Calculated properties

| Compound | Symmetry | System | Functional | Result |
|---|---|---|---|---|
| Nb5Si3 | Fmmm | lithium dopant on a silicon site (LiSi) (site 2 of 3), 1 out of 12 | DFT-r2SCAN | lattice parameter a 9.313 Å; cell parameter along the b axis 9.303 Å; c 11.88 Å; average distance from the impurity site to the 9 nearest atoms 2.599 Å; ΔV_atom/V_atom -0.111 % |
| Ni5AgIn9 | P31m | - | DFT-r2SCAN | lattice parameter a 7.670 Å; c 5.386 Å |
| chalcopyrite CdSnP2 | I-42d | cobalt dopant on a tin site (CoSn), 1 out of 8 | DFT-r2SCAN | lattice parameter a 5.900 Å; c 11.37 Å; average distance from the impurity site to the 4 nearest atoms 2.200 Å; ΔV_atom/V_atom -3.083 % |
| Sr6PdNi | P-31c | silver dopant on a palladium site (AgPd), 1 out of 4 | DFT-r2SCAN | lattice parameter a 7.417 Å; c 14.36 Å; average distance from the impurity site to the 6 nearest atoms 3.169 Å; ΔV_atom/V_atom 1.100 % |